| crystal | symmetry | case | theory | remark | result |
|---|---|---|---|---|---|
| Ge2SeTe | R3m | +3% biaxial strain in the (0001) plane | PBEsol0 | - | computed band gap 1.36 eV |
| Ti₆Ga₂C | P6̄2m, #189 | - | DFT-PBEsol | - | elastic stiffness coefficient c33 252.0 GPa; elastic stiffness coefficient c44 118.1 GPa; Poisson's ratio νH in the Hill approximation 0.230; longitudinal sound speed in the polycrystalline material 7.100 km s⁻¹; polycrystalline transverse sound velocity 4.204 km s⁻¹; elastic-constant Debye temperature TD 569.5 K |
| Hg₂AtBr₃ | Cm, #8 | - | rVV10 | doubtful | mh* (harmonic average over directions) 0.909 m0 |
| Cu₂HgGeS₂Se₂ | C2, #5 | - | r2SCAN0 | - | computed min. direct gap 1.744 eV |
| MgTiCuZn | F4̄3m, #216 | - | DFT-HSE06 | - | atomic volume 15.3 Å³/atom |
| Si₃C | P3̄m1, #164 | - | DFT-HSE06 | without LO-TO splitting | highest phonon wavenumber at q = 0 (without LO–TO splitting) 782 1/cm |
| MgZn3SeSTe2 | Pm | - | DFT-PBEsol | - | atomic volume 25.2 Å³/atom |
| Zn2GeSiN4 | I-42m | -2% uniaxial strain along [001] | DFT-HSE06 | - | computed min. direct gap 3.323 eV |
| Mg₄LaCd | P4/mmm, #123 | - | DFT-r2SCAN | without LO-TO splitting | highest phonon wavenumber at q = 0 (without LO–TO splitting) 234 1/cm |
| KInO2 | P-3m1 | - | DFT-PBEsol | - | K0 92 GPa |
| MgBe₂P₂ | P3̄m1, #164 | - | DFT (LDA) | - | atomic volume 13.7 Å³/atom |
| CsKLiInCl6 | P3m1 | - | PET-OMat-S (machine-learned potential) | - | formation energy from the elements -1.81 eV/atom |